Relaxed structures from a DFT study of interstitial H near the interface of SiO2 on 4H-SiC(1-100)

They can include metastable forms and reference structures, such as a clean host or a free molecule. Learned potentials proposed many of the starting structures, and made any amorphous part.

A periodic cell (C80H5O69Si112, charge +1), relaxed in r2SCAN:
266
Lattice="12.3112 0 0 0 10.0772 0 -0.1149 0.7693 25.09" pbc="T T T"
C 4.596 7.195 0.134
Si 7.621 5.169 0.172
Si 4.524 5.281 0.158
C 7.758 7.076 0.19
C 1.486 7.187 0.231
H 3.031 10.035 0.167
Si 10.751 5.147 0.341
Si 1.478 5.296 0.304
C 10.742 7.039 0.366
C 6.073 4.58 1.043
Si 6.15 7.78 1.012
Si 6.092 2.697 1.125
Si 3.025 2.788 1.114
C 9.151 4.548 1.123
Si 3.051 7.768 1.114
C 6.163 9.661 1.146
Si 9.186 2.703 1.217
Si 12.296 2.657 1.153
C 12.3 4.543 1.173
C 3.034 4.682 1.179
Si 9.213 7.768 1.177
Si 12.281 7.767 1.174
C 3.04 9.636 1.191
C 12.232 9.645 1.188
C 9.192 9.661 1.17
Si 1.497 0.201 2.034
Si 4.589 0.21 2.009
C 1.527 2.093 2.029
C 4.551 2.107 1.999
Si 7.662 0.202 2.065
Si 10.723 0.195 2.085
C 7.631 2.091 2.059
C 10.741 2.089 2.07
C 6.118 7.115 2.817
Si 6.101 5.21 2.858
Si 9.178 5.21 2.904
Si 12.282 5.205 2.943
Si 3.041 5.255 2.939
C 3.047 7.144 2.912
C 9.192 7.119 2.945
C 12.28 7.108 2.943
Si 7.604 7.777 3.692
Si 1.513 2.712 3.811
Si 4.567 2.713 3.791
Si 7.649 2.7 3.819
Si 10.742 2.708 3.832
C 1.51 4.602 3.84
C 4.583 4.606 3.801
C 7.639 4.591 3.794
C 10.723 4.602 3.818
Si 10.753 7.75 3.828
Si 1.512 7.755 3.819
Si 4.589 7.761 3.769
C 1.499 9.642 3.818
C 4.593 9.646 3.797
C 7.66 9.632 3.837
C 10.736 9.63 3.85
Si 3.046 0.191 4.695
Si 6.115 0.198 4.699
Si 9.206 0.184 4.728
Si 12.284 0.194 4.721
C 3.044 2.086 4.698
C 6.11 2.085 4.689
C 9.197 2.08 4.718
C 12.281 2.09 4.711
H 8.688 7.061 5.077
Si 1.51 5.229 5.614
Si 4.588 5.226 5.578
Si 7.642 5.152 5.587
Si 10.742 5.222 5.602
C 1.523 7.126 5.605
C 4.629 7.128 5.563
C 7.687 7.074 5.554
C 10.744 7.128 5.622
Si -0.029 2.713 6.487
Si 3.045 2.709 6.472
Si 6.121 2.696 6.464
Si 9.212 2.702 6.497
C 3.056 4.602 6.494
C 6.112 4.585 6.471
C 9.203 4.597 6.487
C 12.271 4.604 6.501
Si 3.07 7.748 6.484
Si -0.009 7.752 6.512
Si 6.129 7.777 6.485
C -0.025 9.638 6.499
C 3.054 9.634 6.476
C 6.146 9.64 6.474
C 9.216 9.648 6.514
Si 9.3 7.804 6.614
C 4.59 2.078 7.331
C 1.501 2.086 7.361
C 7.665 2.086 7.361
C 10.755 2.097 7.402
Si 1.515 10.269 7.381
Si 4.59 10.263 7.361
Si 7.673 10.277 7.39
Si 10.77 10.283 7.413
Si 6.127 5.222 8.242
C 6.167 7.12 8.23
Si 3.059 5.226 8.286
Si 9.214 5.22 8.279
Si 12.27 5.23 8.291
C -0.029 7.125 8.294
C 3.073 7.122 8.268
C 9.222 7.119 8.31
Si 1.494 2.703 9.137
Si 4.598 2.707 9.09
Si 7.667 2.711 9.137
C 7.66 4.6 9.106
Si 4.63 7.737 9.145
C 4.605 9.619 9.124
Si 10.759 2.718 9.201
C 1.496 4.593 9.155
C 4.614 4.598 9.17
C 10.734 4.61 9.219
Si 1.526 7.749 9.163
Si 7.678 7.757 9.179
Si 10.756 7.756 9.219
C 1.51 9.635 9.159
C 7.686 9.639 9.154
C 10.765 9.644 9.185
C 3.059 2.052 9.921
C 6.114 2.075 9.968
C 9.202 2.085 10.031
Si 3.068 10.232 10.019
Si 6.132 10.269 10.01
C -0.008 2.104 10.117
Si -0.012 10.278 10.099
Si 9.224 10.28 10.064
Si 1.492 5.239 10.929
Si 7.651 5.237 10.861
C 1.528 7.131 10.937
C 4.676 7.116 10.927
C 7.686 7.136 10.949
Si 4.654 5.222 10.991
Si 10.727 5.261 11.036
C 10.722 7.154 11.012
Si 3.043 2.703 11.624
Si 6.072 2.679 11.728
Si 9.216 2.689 11.811
C 3.042 4.591 11.751
C 9.128 4.566 11.786
Si 3.12 7.702 11.782
Si -0.016 7.77 11.828
Si 6.178 7.805 11.845
C 3.082 9.572 11.799
C 6.144 9.678 11.772
C 9.227 9.697 11.848
Si -0.007 2.759 11.942
C 6.212 4.553 11.866
C -0.036 4.654 11.937
Si 9.182 7.822 11.894
C -0.011 9.632 11.89
C 4.521 2.091 12.6
C 7.61 2.118 12.642
C 1.619 2.052 12.659
C 10.742 2.091 12.728
Si 1.576 10.225 12.702
Si 4.597 10.279 12.666
Si 7.654 10.33 12.689
Si 10.769 10.295 12.807
O 8.701 4.948 13.155
O 3.298 6.928 13.232
O -0.057 7.11 13.325
Si 7.159 4.452 13.54
Si 3.001 5.337 13.464
O 6.384 7.493 13.469
O 8.974 7.562 13.52
Si 0.089 5.511 13.631
H 10.673 2.482 13.754
O 7.311 2.837 13.894
O 2.129 2.527 13.957
Si 3.774 2.775 14.141
H 4.631 9.817 14.069
O 1.573 5.251 14.203
O 1.728 9.713 14.227
O 7.611 9.717 14.2
O 4.018 4.402 14.329
Si 7.655 8.087 14.353
O 10.825 9.822 14.371
O 11.38 5.089 14.803
O 6.654 5.127 14.879
O 4.211 2.071 15.498
O 2.794 7.737 15.741
Si 1.76 8.994 15.675
O 7.645 7.803 15.942
Si 11.186 9.404 15.904
O 0.235 8.513 15.964
Si 11.329 4.681 16.372
Si 6.109 5.162 16.401
O 11.016 3.094 16.451
O 5.073 6.409 16.461
O 9.95 8.665 16.601
O 11.513 0.611 16.807
Si 3.985 7.525 16.838
O 2.278 10.096 16.758
Si 4.199 2.835 16.931
O 5.489 3.781 16.968
O 2.954 3.857 17.082
O 0.449 4.931 17.129
O 10.119 5.455 17.09
O 4.621 9.025 17.104
O 7.418 5.272 17.292
Si 8.503 8.347 17.25
Si 11.694 2.034 17.471
O 0.934 2.424 17.71
Si 3.583 10.147 17.733
Si 1.532 3.927 17.828
O 4.168 1.57 17.948
Si 8.802 5.535 18.028
O 7.769 9.638 17.957
O 3.243 7.098 18.22
O 8.679 7.145 18.36
O 11.027 2.149 18.931
O 8.905 4.367 19.168
O 3.178 9.588 19.202
O 1.808 4.338 19.365
Si 8.017 10.207 19.491
Si 3.329 8.008 19.561
O 9.592 9.793 19.608
O 7.89 1.787 19.779
O 4.815 7.768 20.144
Si 8.564 3.243 20.32
O 11.693 8.153 20.333
Si 11.281 2.157 20.532
O 2.088 7.595 20.485
O 7.015 9.317 20.468
Si 10.676 9.373 20.726
Si 1.202 4.336 20.861
O 0.202 3.076 21.015
O 11.543 10.713 21.039
O 9.905 2.778 21.112
O 0.381 5.73 21.06
Si 0.604 7.337 21.062
Si 6.112 8.067 21.054
O 6.94 6.677 21.233
O 7.782 4.172 21.441
O 2.435 4.143 21.933
O 9.679 8.978 21.933
Si 7.801 5.643 22.151
O 9.242 6.421 22.355
O 5.495 8.342 22.523
O 0.6 7.895 22.571
Si 9.377 7.894 23.054
O 2.925 8.964 23.098
Si 2.738 4.505 23.475
Si 1.395 8.793 23.628
Si 4.463 8.931 23.588
O 4.089 5.416 23.745
O 7.304 5.47 23.705
O 0.767 10.31 23.682
O 4.952 10.498 23.728
O 7.64 0.906 23.849
O 10.491 0.876 23.882
O 1.454 5.42 23.9
O 8.002 8.252 23.896
H 10.692 5.492 24.024
O 10.65 8.134 24.043
Si 6.162 1.124 24.534
Si 11.981 1.044 24.553
Si 9.066 1.214 24.583
O 2.854 3.262 24.562
O 5.952 2.733 24.737
O -0.097 2.663 24.765
O 9.076 2.835 24.807

A periodic cell (C80H5O69Si112, net moment 1 μB), relaxed in r2SCAN:
266
Lattice="12.3112 0 0 0 10.0772 0 -0.1149 0.7693 25.09" pbc="T T T"
C 4.61 7.194 0.149
Si 7.629 5.168 0.182
Si 4.535 5.281 0.17
C 7.765 7.073 0.197
C 1.497 7.185 0.234
H 3.041 10.033 0.172
Si 10.757 5.145 0.345
Si 1.486 5.295 0.31
C 10.749 7.038 0.364
C 6.081 4.579 1.05
Si 6.167 7.775 1.049
Si 6.101 2.695 1.134
Si 3.033 2.786 1.121
C 9.159 4.541 1.121
Si 3.062 7.766 1.126
Si 9.191 2.699 1.22
Si 12.302 2.654 1.155
C -0.004 4.54 1.172
C 3.041 4.679 1.182
Si 9.219 7.76 1.187
Si 12.288 7.763 1.179
C 3.049 9.634 1.196
C 12.242 9.641 1.187
C 6.171 9.658 1.153
C 9.198 9.656 1.174
Si 1.505 0.198 2.04
Si 4.598 0.207 2.02
C 1.534 2.091 2.03
C 4.558 2.105 2.004
Si 7.667 0.196 2.08
Si 10.732 0.193 2.086
C 7.639 2.091 2.063
C 10.749 2.086 2.068
C 6.15 7.119 2.849
Si 6.115 5.22 2.873
Si 9.186 5.207 2.91
Si 12.289 5.205 2.946
Si 3.051 5.255 2.946
C 3.059 7.142 2.916
C 9.212 7.096 2.927
C 12.293 7.104 2.939
Si 1.519 2.711 3.816
Si 4.575 2.714 3.798
Si 7.656 2.707 3.827
Si 10.747 2.705 3.833
C 1.517 4.6 3.841
C 4.59 4.604 3.805
C 7.649 4.595 3.799
C 10.733 4.592 3.815
Si 7.67 7.739 3.81
Si 10.749 7.736 3.837
Si 1.518 7.75 3.822
Si 4.607 7.755 3.781
C 1.507 9.638 3.821
C 4.598 9.644 3.803
C 7.654 9.642 3.834
C 10.76 9.64 3.842
Si -0.019 0.192 4.724
Si 3.052 0.187 4.699
Si 6.121 0.194 4.709
Si 9.208 0.182 4.735
C 3.049 2.084 4.701
C 6.115 2.086 4.693
C 9.204 2.086 4.717
C 12.288 2.087 4.713
H 9.205 8.387 4.732
Si 1.509 5.229 5.617
Si 4.591 5.23 5.584
Si 7.66 5.22 5.586
Si 10.742 5.219 5.598
C 1.517 7.124 5.608
C 4.599 7.127 5.572
C 7.652 7.105 5.598
C 10.768 7.103 5.62
Si -0.03 2.709 6.488
Si 3.045 2.708 6.474
Si 6.124 2.706 6.463
Si 9.211 2.707 6.494
C 3.055 4.598 6.497
C 6.12 4.592 6.468
C 9.206 4.596 6.485
C 12.274 4.596 6.501
Si -0.022 7.745 6.508
Si 3.061 7.745 6.484
Si 6.129 7.748 6.478
Si 9.21 7.748 6.487
C -0.027 9.634 6.5
C 3.049 9.634 6.481
C 6.133 9.636 6.483
C 9.215 9.651 6.528
C 4.589 2.08 7.333
C 1.5 2.082 7.363
C 7.663 2.085 7.359
C 10.754 2.093 7.401
Si 1.51 10.265 7.38
Si 4.59 10.262 7.359
Si 7.668 10.27 7.382
Si 10.758 10.273 7.406
Si 6.123 5.226 8.238
C 6.144 7.119 8.249
Si 3.055 5.225 8.285
Si 9.209 5.231 8.267
Si 12.264 5.228 8.286
C -0.035 7.122 8.294
C 3.063 7.12 8.273
C 9.212 7.124 8.274
Si 1.489 2.7 9.134
Si 4.594 2.707 9.087
Si 7.664 2.711 9.128
C 7.657 4.598 9.103
Si 4.622 7.734 9.148
C 4.597 9.618 9.128
Si 10.753 2.717 9.192
C 1.491 4.59 9.155
C 4.609 4.596 9.172
C 10.729 4.608 9.216
Si 1.516 7.746 9.16
Si 7.676 7.75 9.156
Si 10.732 7.751 9.189
C 1.503 9.632 9.161
C 7.679 9.636 9.153
C 10.759 9.64 9.184
C 3.054 2.05 9.921
C 6.11 2.072 9.967
C 9.197 2.082 10.028
Si 3.061 10.229 10.016
Si 6.128 10.265 10.003
C -0.014 2.101 10.116
Si -0.021 10.273 10.092
Si 9.217 10.276 10.054
Si 1.485 5.237 10.925
Si 7.648 5.237 10.851
C 1.52 7.128 10.939
C 4.664 7.115 10.936
C 7.681 7.135 10.943
Si 4.648 5.221 10.988
Si 10.72 5.26 11.025
C 10.713 7.153 11
Si 3.037 2.701 11.62
Si 6.068 2.678 11.721
Si 9.21 2.688 11.802
C 3.035 4.589 11.752
C 9.122 4.564 11.781
Si 3.111 7.699 11.784
Si -0.029 7.766 11.818
Si 6.174 7.802 11.838
C 3.075 9.57 11.801
C 6.138 9.676 11.771
C 9.221 9.695 11.845
Si -0.015 2.756 11.935
C 6.207 4.551 11.864
C -0.044 4.652 11.935
Si 9.176 7.818 11.882
C -0.018 9.629 11.89
C 4.516 2.091 12.599
C 7.604 2.117 12.639
C 1.612 2.05 12.657
C 10.735 2.089 12.724
Si 1.568 10.223 12.696
Si 4.592 10.277 12.662
Si 7.649 10.329 12.682
Si 10.761 10.293 12.799
O 8.699 4.945 13.154
O 3.283 6.927 13.239
O 12.241 7.108 13.321
Si 7.155 4.45 13.53
Si 2.99 5.335 13.46
O 6.382 7.493 13.467
O 8.974 7.562 13.516
Si 0.081 5.509 13.622
H 10.665 2.48 13.749
O 7.309 2.836 13.893
O 2.122 2.522 13.959
Si 3.767 2.774 14.134
H 4.625 9.82 14.066
O 1.562 5.247 14.203
O 1.721 9.717 14.228
O 7.609 9.718 14.198
O 4.006 4.402 14.333
Si 7.654 8.088 14.344
O 10.82 9.826 14.371
O 11.377 5.091 14.806
O 6.649 5.124 14.873
O 4.203 2.073 15.497
O 2.791 7.74 15.745
Si 1.757 8.997 15.671
O 7.646 7.806 15.937
Si 11.184 9.407 15.899
O 0.233 8.515 15.967
Si 11.33 4.684 16.371
Si 6.109 5.162 16.392
O 11.016 3.096 16.456
O 5.075 6.411 16.461
O 9.952 8.668 16.607
O 11.512 0.613 16.808
Si 3.986 7.527 16.836
O 2.276 10.097 16.757
Si 4.196 2.838 16.925
O 5.486 3.783 16.967
O 2.953 3.861 17.089
O 0.447 4.932 17.136
O 10.121 5.456 17.094
O 4.622 9.028 17.101
Si 8.502 8.348 17.245
O 7.418 5.269 17.284
Si 11.696 2.035 17.473
O 0.936 2.424 17.712
Si 3.583 10.15 17.729
Si 1.531 3.929 17.834
O 4.167 1.573 17.945
Si 8.798 5.534 18.026
O 7.77 9.638 17.96
O 3.25 7.101 18.221
O 8.674 7.144 18.356
O 11.032 2.15 18.934
O 8.9 4.365 19.164
O 3.181 9.591 19.199
O 1.809 4.336 19.371
Si 8.02 10.204 19.496
Si 3.334 8.011 19.562
O 9.596 9.793 19.609
O 7.892 1.786 19.782
O 4.819 7.773 20.144
Si 8.563 3.245 20.323
O 11.696 8.155 20.34
Si 11.284 2.159 20.536
O 2.088 7.597 20.478
O 7.018 9.314 20.47
Si 10.676 9.373 20.734
Si 1.207 4.339 20.871
O 0.205 3.079 21.018
O 11.543 10.715 21.04
O 9.907 2.783 21.11
O 0.386 5.733 21.062
Si 0.61 7.34 21.07
Si 6.114 8.065 21.063
O 6.937 6.672 21.232
O 7.782 4.174 21.441
O 2.442 4.146 21.938
O 9.675 8.977 21.933
Si 7.802 5.645 22.158
O 9.243 6.425 22.345
O 5.495 8.338 22.527
O 0.614 7.9 22.574
Si 9.377 7.893 23.059
O 2.938 8.962 23.106
Si 2.747 4.508 23.486
Si 1.408 8.793 23.64
Si 4.476 8.928 23.608
O 4.098 5.42 23.749
O 7.311 5.47 23.708
O 0.775 10.309 23.679
O 4.965 10.495 23.731
O 7.648 0.901 23.853
O 10.498 0.872 23.884
O 1.461 5.423 23.901
O 8 8.244 23.894
H 10.701 5.496 24.026
O 10.655 8.129 24.037
Si 6.171 1.119 24.548
Si 11.988 1.041 24.558
Si 9.073 1.207 24.594
O 2.862 3.262 24.564
O 5.96 2.729 24.743
O -0.088 2.66 24.764
O 9.083 2.829 24.807

A periodic cell (C80H5O69Si112, charge -1), relaxed in r2SCAN:
266
Lattice="12.3112 0 0 0 10.0772 0 -0.1149 0.7693 25.09" pbc="T T T"
Si 7.63 5.169 0.188
Si 4.536 5.284 0.177
C 7.764 7.073 0.194
C 1.494 7.189 0.239
C 4.611 7.197 0.154
H 3.041 10.034 0.173
Si 10.754 5.147 0.348
Si 1.482 5.299 0.317
C 10.749 7.039 0.361
C 6.08 4.581 1.05
Si 6.104 2.697 1.137
Si 3.032 2.787 1.128
C 9.158 4.535 1.116
Si 3.061 7.767 1.135
Si 6.171 7.774 1.066
Si 9.19 2.698 1.218
Si 12.299 2.657 1.159
C -0.005 4.543 1.174
C 3.039 4.681 1.183
Si 9.219 7.754 1.19
Si 12.28 7.762 1.196
C 3.049 9.635 1.197
C 12.244 9.642 1.183
C 6.168 9.659 1.15
C 9.198 9.655 1.179
Si 1.503 0.197 2.043
Si 4.599 0.206 2.024
C 1.532 2.092 2.031
C 4.557 2.107 2.005
Si 7.662 0.199 2.086
Si 10.737 0.196 2.092
C 7.638 2.093 2.06
C 10.748 2.089 2.064
Si 6.121 5.232 2.88
Si 9.185 5.206 2.909
Si 3.05 5.259 2.95
C 3.058 7.145 2.92
C 6.166 7.126 2.86
C 9.21 7.077 2.907
Si 12.28 5.217 2.953
C 12.274 7.112 2.951
Si 1.516 2.715 3.819
Si 4.577 2.717 3.801
Si 7.664 2.698 3.833
Si 10.737 2.696 3.839
C 1.515 4.603 3.841
C 4.589 4.607 3.805
C 7.649 4.588 3.8
C 10.731 4.585 3.816
Si 1.505 7.749 3.822
Si 4.618 7.754 3.78
Si 7.728 7.764 3.848
C 1.51 9.639 3.822
C 4.594 9.645 3.805
C 7.633 9.658 3.825
C 10.783 9.659 3.831
Si 10.687 7.764 3.875
Si -0.019 0.195 4.718
Si 3.052 0.185 4.697
Si 6.121 0.196 4.704
C -0.021 2.09 4.715
C 3.048 2.084 4.701
C 6.111 2.088 4.695
C 9.203 2.059 4.717
H 9.21 8.382 4.73
Si 9.208 10.181 4.733
Si 1.507 5.229 5.617
Si 4.591 5.23 5.584
Si 7.654 5.218 5.588
Si 10.745 5.218 5.6
C 1.519 7.123 5.61
C 4.595 7.126 5.574
C 7.63 7.084 5.61
C 10.789 7.083 5.632
Si 9.209 7.777 6.404
Si -0.029 2.708 6.488
Si 3.044 2.706 6.473
Si 6.122 2.704 6.462
Si 9.21 2.698 6.481
C 3.054 4.597 6.498
C 6.114 4.583 6.471
C 9.206 4.588 6.482
C 12.278 4.588 6.504
Si -0.024 7.738 6.505
Si 3.06 7.744 6.479
Si 6.131 7.74 6.475
C -0.029 9.632 6.501
C 3.049 9.632 6.482
C 6.133 9.634 6.483
C 9.216 9.668 6.553
C 4.587 2.076 7.335
C 1.501 2.078 7.365
C 7.659 2.087 7.359
C 10.757 2.095 7.402
Si 1.507 10.261 7.376
Si 4.592 10.258 7.355
Si 7.674 10.272 7.381
Si 10.752 10.275 7.405
Si 6.123 5.226 8.233
C 9.212 7.132 8.249
Si 3.055 5.225 8.282
Si 9.209 5.244 8.253
Si 12.263 5.228 8.281
C -0.032 7.121 8.297
C 3.062 7.12 8.274
C 6.14 7.119 8.253
Si 1.488 2.699 9.131
Si 4.594 2.705 9.083
Si 7.664 2.713 9.121
C 7.657 4.6 9.101
Si 4.623 7.733 9.146
Si 7.686 7.749 9.14
C 4.596 9.617 9.13
Si 10.751 2.72 9.184
C 1.491 4.589 9.157
C 4.608 4.595 9.174
C 10.727 4.61 9.214
Si 1.514 7.744 9.158
Si 10.722 7.749 9.172
C 1.503 9.631 9.163
C 7.676 9.636 9.157
C 10.761 9.64 9.187
C 3.053 2.049 9.923
C 6.11 2.072 9.967
C 9.196 2.083 10.026
Si 3.061 10.228 10.012
Si 6.129 10.264 10
Si 9.217 10.275 10.047
C -0.014 2.1 10.116
Si -0.023 10.272 10.089
Si 7.649 5.239 10.843
Si 1.484 5.237 10.921
C 1.52 7.128 10.942
C 4.663 7.115 10.938
C 7.682 7.137 10.94
Si 4.648 5.221 10.983
Si 10.717 5.262 11.016
C 10.712 7.154 10.997
Si 3.036 2.7 11.617
Si 6.068 2.678 11.715
Si 9.209 2.688 11.795
C 3.034 4.588 11.754
C 9.122 4.565 11.779
Si 3.11 7.698 11.783
Si -0.032 7.765 11.812
Si 6.176 7.802 11.832
C 3.074 9.57 11.803
C 6.136 9.677 11.773
C 9.22 9.696 11.845
Si -0.016 2.756 11.929
C 6.208 4.551 11.863
C -0.046 4.652 11.934
Si 9.177 7.817 11.875
C -0.019 9.628 11.892
C 4.516 2.092 12.6
C 7.604 2.118 12.637
C 1.611 2.051 12.656
C 10.733 2.089 12.722
Si 1.567 10.223 12.692
Si 4.591 10.277 12.66
Si 7.649 10.33 12.678
Si 10.76 10.293 12.793
O 8.699 4.946 13.155
O 3.28 6.927 13.243
O 12.239 7.108 13.321
Si 7.155 4.45 13.521
Si 2.988 5.335 13.457
O 6.383 7.495 13.468
O 8.976 7.564 13.515
Si 0.08 5.509 13.615
H 10.663 2.481 13.747
O 7.31 2.838 13.893
O 2.121 2.52 13.961
Si 3.765 2.775 14.129
H 4.623 9.824 14.067
O 1.56 5.247 14.204
O 1.719 9.723 14.23
O 7.611 9.721 14.198
O 4.001 4.403 14.338
Si 7.656 8.091 14.337
O 10.82 9.831 14.373
O 11.38 5.095 14.807
O 6.646 5.123 14.867
O 4.2 2.078 15.498
O 2.792 7.744 15.747
Si 1.757 9.002 15.668
O 7.65 7.81 15.934
Si 11.185 9.411 15.896
O 0.234 8.519 15.972
Si 11.333 4.688 16.369
Si 6.11 5.164 16.385
O 11.018 3.1 16.459
O 5.079 6.416 16.462
O 9.955 8.673 16.611
O 11.514 0.617 16.808
Si 3.988 7.532 16.833
O 2.277 10.1 16.758
Si 4.195 2.843 16.923
O 5.486 3.789 16.968
O 2.955 3.867 17.096
O 0.448 4.935 17.14
O 10.125 5.46 17.097
O 4.624 9.033 17.099
Si 8.502 8.35 17.242
O 7.421 5.269 17.276
Si 11.697 2.038 17.473
O 0.938 2.428 17.713
Si 3.584 10.154 17.727
Si 1.532 3.933 17.839
O 4.168 1.578 17.944
Si 8.799 5.536 18.023
O 7.771 9.639 17.96
O 3.252 7.106 18.219
O 8.672 7.146 18.352
O 11.034 2.154 18.935
O 8.898 4.364 19.158
O 3.183 9.595 19.197
O 1.809 4.338 19.376
Si 8.021 10.203 19.498
Si 3.335 8.015 19.562
O 9.597 9.796 19.608
O 7.892 1.787 19.78
O 4.821 7.777 20.14
Si 8.561 3.248 20.324
O 11.698 8.16 20.339
Si 11.284 2.163 20.538
O 2.086 7.6 20.47
O 7.016 9.315 20.469
Si 10.675 9.375 20.738
Si 1.209 4.344 20.878
O 0.205 3.083 21.017
O 11.543 10.718 21.037
O 9.906 2.789 21.106
O 0.385 5.738 21.059
Si 0.611 7.346 21.075
Si 6.111 8.066 21.07
O 6.934 6.672 21.227
O 7.779 4.179 21.434
O 2.441 4.153 21.943
O 9.67 8.977 21.928
Si 7.801 5.65 22.161
O 9.243 6.429 22.331
O 5.487 8.336 22.526
O 0.62 7.906 22.574
Si 9.377 7.893 23.062
O 2.938 8.963 23.108
Si 2.746 4.516 23.496
Si 4.475 8.929 23.62
O 7.312 5.473 23.706
Si 1.408 8.797 23.652
O 0.772 10.312 23.673
O 4.969 10.496 23.724
O 4.098 5.425 23.75
O 7.648 0.898 23.854
O 10.498 0.871 23.884
O 1.46 5.43 23.901
O 7.994 8.237 23.883
H 10.702 5.498 24.027
O 10.657 8.128 24.03
Si 11.988 1.041 24.564
Si 6.171 1.118 24.554
Si 9.073 1.202 24.603
O 2.86 3.266 24.565
O 5.959 2.729 24.743
O -0.088 2.661 24.763
O 9.082 2.825 24.805
